Compound	Symmetry	Case	Functional	Remark	Result
hcp Co	-	(0001) facet, 6.0 Å film	r2SCAN	-	total magnetic moment per atom 1.8 Bohr magnetons per atom
HfTe2 (hafnium telluride)	P-3m1	neutral lithium interstitial defect, under +1.2% of biaxial strain in the (0001) plane, 27-atom cell	vdW-DF2	-	average DOS within approximately ±0.4 eV of the Fermi level 0.278 states/eV per atom
PtPd5Si3 (platinum palladium silicide)	Amm2	neutral vacancy on the palladium sublattice (site 1 of 3), 36-atom cell, from the pure elements	PET-OMAD-S (machine-learned potential)	-	defect formation enthalpy ΔHf 1.5 eV
ordered Zn0.5Cd0.5PO3	R3	-	PBE+D3(BJ)	-	atomic volume 15 Å³ per atom
Hf-Ru-Ni compound Hf2RuNi	Fm-3m	(110) facet, 4.5 Å film	rVV10	-	work function Φ 4.0 eV
Ir-Cu-Al compound IrCuAl4	I422	cadmium replacing aluminum, 1 in 16	LAK	doubtful: it includes the strain energy of another functional's geometry	ΔE_sub 1.1 eV
ordered SnS1.5Se0.5	P21/m	2D form, 2 layers	r2SCAN	-	electron affinity χ 5.2 eV
Ru	-	(10-10) facet, 7.0 Å film	PW91	-	average DOS within approximately ±0.2 eV of the Fermi level 1.394 states/eV per atom
α-Ta5Si3	I4/mcm	antimony replacing silicon (9-fold site), 8.33% Sb	PBE	-	average DOS within approximately ±0.4 eV of the Fermi level 0.394 states/eV per atom
rock-salt MgSe	-	phosphorus replacing selenium, 1 in 27	LAK	-	net spin magnetisation per cell 1 μB; maximum spin magnetic moment on a single atom 0.212 μB
ordered Cs2LiIn0.5Ga0.5Cl6	I4/mmm	-	PBE	-	effective mass of electrons 0.65 m₀
ordered CdTe0.25Se0.75	P-43m	-	PBE	-	atomic volume 31 Å³ per atom
KNaH2	P4/mmm	(110) surface, 10.3 Å film	PBEsol	doubtful: it includes the strain energy of another functional's geometry	surface energy γ 0.1 J/m^2
NiSbS	P213	(001) facet, 8.9 Å film	r2SCAN	doubtful: it includes the strain energy of another functional's geometry	surface energy γ 0.5 J/m^2
AuIn2	Fm-3m	(111) surface, 3.8 Å film	PBE+D3(BJ)	doubtful	average DOS within approximately ±0.2 eV of the Fermi level 0.421 states/eV per atom
Pb3S2Se	P-3m1	-	BLYP	doubtful	orientationally averaged effective hole mass (harmonic average) 0.120 m₀